{"compound": "low-density non-crystalline InGaZnO4 (mass density 5.24 g/cm³)", "system": "In atom (bonded to 5 O; 3.75 Å from the defect) at an O vacancy (charge 0; the missing O was bonded to 2 Ga and 1 Zn; nearest metals Zn at 1.4 Å, Ga at 1.7 Å, Ga at 2.8 Å, Ga at 3.6 Å and In at 3.7 Å)", "method": "r²SCAN", "remark": "not checked against measurements; a learned potential made the glass; with the core hole its sign may differ", "initial-state In 1s core-level binding energy shift relative to the In average in the defect-free film [eV]": -0.10, "ΔEB(In 1s, initial state) with respect to the same site in the defect-free cell [eV]": 0.01}
{"compound": "initially bare monoclinic ZrO2(-111), after adsorbing 0.8 HCl per nm²", "system": "1.33 nm² cell", "method": "r²SCAN+rVV10", "mean net atomic charge (Bader) of added Cl with 1 Zr neighbours [e]": -0.73, "mean length of the Cl-Zr bonds formed by added Cl with Zr coordination number 1 [Å]": 2.580}
{"compound": "cubic NiAl", "space_group": "Pm-3m", "system": "In impurity, element-rich limits at μi = μi(pure element) or where a vacancy formation energy reaches zero, other compounds neglected", "method": "optB86b-vdW on r²SCAN geometries", "remark": "the same calculation in r2SCAN missed its lab check; this route is in doubt", "Q (V_Ni mechanism, equilibrium, Ni-rich, from the most stable site) [eV]": 6.14, "Ni-rich equilibrium activation enthalpy of diffusion via V_Al, with its most stable site as the zero of energy [eV]": 2.43, "Al-rich equilibrium activation enthalpy of diffusion via V_Ni, with its most stable site as the zero of energy [eV]": 2.95, "Q (V_Al mechanism, equilibrium, Al-rich, from the most stable site) [eV]": 3.50}
{"compound": "diamond cubic Si", "space_group": "Fd-3m", "system": "Tc on Si's site, charge +1, spin 1, about Td symmetry, nucleus: Tc with 4 Si at 2.41 to 2.42 Å, part of the defect and with the most spin", "method": "PBEsol on HSE06 geometries", "remark": "not checked against measurements; not fully relaxed; another electronic state than HSE06's; not a gapped ground state in this method", "quadrupole coupling eQVzz/h of ⁹⁹Tc [MHz]": 0.00}
{"compound": "CCHCHCHCCHC(a) → CCHCCHCHCC(a) + H(a) on the Ru(10-11) facet", "method": "harmonic transition-state theory on rev-vdW-DF2", "remark": "this method missed its lab check on barriers", "log10(kf/s⁻¹) at 200 °C": 5.3, "log10(kf/s⁻¹) at 300 °C": 6.7, "log10(kf/s⁻¹) at 400 °C": 7.8, "log10 of the backward rate constant in site⁻¹ s⁻¹ at 300 °C and unit coverages": 6.3}
{"compound": "amorphous indium gallium zinc oxide with an atomic ratio of In:Ga:Zn = 10:1:1", "system": "O atom (bonded to 4 In; 3.42 Å from the defect) at an O vacancy holding one H (charge -1; as H on metal; the missing O was bonded to 3 In; nearest metals In at 2.1 Å, In at 2.2 Å, In at 2.4 Å, Ga at 2.9 Å and In at 3.5 Å)", "method": "r²SCAN", "remark": "such values missed their lab check; a learned potential made the glass; it may ionize in a larger cell; metals trap two of the electrons, and in HSE06 such forms are almost never as stable as charge +1; includes a lasting rearrangement of the glass", "¹⁷O quadrupole coupling C_Q (eQV_zz/h) [MHz]": 2.21, "quadrupolar asymmetry parameter ηQ": 0.88}
{"compound": "D022 Al3Hf(112) with one adsorbed Cl atom per cell", "system": "in-plane cell area 116 Å²", "method": "r²SCAN", "d_Hf-Cl (mean, added atom–substrate bonds) [Å]": 2.35}
{"compound": "amorphous In-Ga-Zn oxide (In:Ga:Zn = 1:1:2)", "system": "O atom (bonded to 1 In, 1 Ga and 2 Zn; 2.86 Å from the defect) at an O vacancy (charge 0; the missing O was bonded to 2 In and 2 Zn; nearest metals Zn at 1.7 Å, In at 2.0 Å, In at 2.1 Å, Zn at 2.4 Å and In at 3.2 Å)", "method": "r²SCAN", "remark": "such values missed their lab check; a learned potential made the glass", "¹⁷O quadrupole coupling C_Q (eQV_zz/h) [MHz]": -3.10, "quadrupolar asymmetry parameter ηQ": 0.29}
{"compound": "GaN", "space_group": "P63mc", "system": "ordered substitutional alloy with Fe occupying 1/8 of the Ga sites, wurtzite, charge-neutral Ga7FeN8 supercell, space group P3m1, uniaxial tension along [0001], other stress components relaxed", "method": "RPBE", "true stress in tension at 13.1% strain [GPa]": 26.0, "true stress in tension at 13.8% strain [GPa]": 25.9, "true stress in tension at 14.4% strain [GPa]": 25.4, "true stress in tension at 15% strain [GPa]": 24.4}
{"compound": "rhodium (100) surface, bare before adsorption, with 0.9 × 10¹⁴ O atoms/cm² adsorbed", "system": "cell area 1.15 nm²", "method": "r²SCAN+rVV10", "remark": "from a provisional projection; its electronic state is in doubt", "pre-modification mean ICOHP of the Rh-Rh back bonds that survive, at surface Rh that becomes bonded to 1 added O [eV]": -1.33, "mean ICOHP of the intact Rh–Rh back bonds after modification, for surface Rh bonded to 1 added O [eV]": -1.19}
{"compound": "cubic Al", "space_group": "Fm-3m", "system": "Mg_Al-O_i pair, 3.34 Å pair in a 108-site cell, 2 host atoms common to both first shells, O–Al coordination number 4", "method": "r²SCAN", "remark": "not checked against measurements; may not be converged with the k-mesh", "binding energy Eb (positive values indicate an attractive interaction) [eV]": -0.023}
{"compound": "Sn-doped orthorhombic Pbcn HfO2 with 12.5% of cation sites doped", "system": "0 GPa, Hf28Sn4O64 quasirandom supercell, single configuration", "method": "r²SCAN+rVV10", "cell volume normalized per cation site [Å3]": 36.29}